Formula, Space group, Theory, Remark, Net magnetic moment [μB per atom]
LuZrF7, P-1, r²SCAN, -, 0.00
Pd₂YCa, "R3, #146", r²SCAN, -, 0.00
ScLiCs₂Cl₆, "R3̄m, #166", r2SCAN+rVV10, -, 0.00
CuBaSb, "P6₃/mmc, #194", r2SCAN+rVV10, -, 0.00
LaPdBi, Pmmn, r2SCAN+rVV10, -, 0.00
ZnPtCa, "Pnma, #62", r²SCAN, -, 0.00
Tl₃OBr, "P6₃/mmc, #194", HSE06+D3, -, 0.00
Na₄B₂O₅, "C2/c, #15", r²SCAN, -, 0.00
FeN, "P6₃mc, #186", r²SCAN, -, 0.00
Sm6PdCd2, P-62m, r²SCAN, 4f moments left out; the magnetic order is undecided, 0.05
RbCuH2, P4/mmm, r²SCAN, -, 0.00
GaAcGe, "P6/mmm, #191", r²SCAN, -, 0.00